Computed values

1. thermal ALD of Ni2Si on Ni-terminated δ-Ni2Si(100) (axes b < a < c) from Ni(tmeda)Cl2, then SiCl4, then H2, doses: 10 Pa for 2 s then 100 Pa for 10 s then 100 Pa for 10 s, with 5 s purges, tmeda: tetramethylethylenediamine: a mean-field microkinetic model on rev-vdW-DF2 (worse than guessing on published processes) (remark: this model missed its lab check; growth from the precursor alone may be false; the model has no sink for the precursor's carbon, so any that stays limits growth; self-limited growth, off the film's composition) net GPC (Ni, 300 °C) 3.5 atoms/nm², net GPC (Si, 300 °C) 0.041 atoms/nm², net GPC (Ni, 400 °C) 3.7 atoms/nm², net GPC (Si, 400 °C) 0.058 atoms/nm²
2. thermal ALD of NiSi2 on Si-terminated NiSi2(111) from Ni(CH2CHCH2)Cp, then SiHCl3, then H2, doses: 10 Pa for 2 s then 100 Pa for 10 s then 100 Pa for 10 s, with 5 s purges: a mean-field microkinetic model on optB88-vdW//rev-vdW-DF2 (worse than guessing on published processes) (remark: this model missed its lab check; growth from the precursor alone may be false; the model has no sink for the precursor's carbon, so any that stays limits growth; saturation is unsure, as dense layers rebuild the surface; self-limited growth, off the film's composition, with solid C favoured) net GPC (Ni, 300 °C) 0.18 atoms/nm², net GPC (Si, 300 °C) 0.071 atoms/nm², net GPC (Ni, 400 °C) 2.3 atoms/nm², net GPC (Si, 400 °C) 1.1 atoms/nm²